HfTiC (F-43m), dilute O solute by DFT (r2SCAN) → solution energy of O on the C site -5.47 eV, heat of solution of oxygen on the carbon sublattice at the solubility limit 0.72 eV, ΔV per O-for-C substitution -2.5 Å^3
Sc3HfC2 (P-3m1, trigonal), O at infinite dilution by DFT (r2SCAN) → solution energy of O on the C site -8.78 eV, heat of solution of oxygen on the carbon sublattice at the solubility limit -1.94 eV, ΔV per O-for-C substitution -5.5 Å^3